Calculated properties

At the HSE03 level, In$_{2}$AlAs$_{3}$ in P-3m1 shows a calculated band gap of 0.00 eV.
According to DFT (LDA), ScAg$_{4}$ in I4/m has a formation energy of -0.26 eV per atom.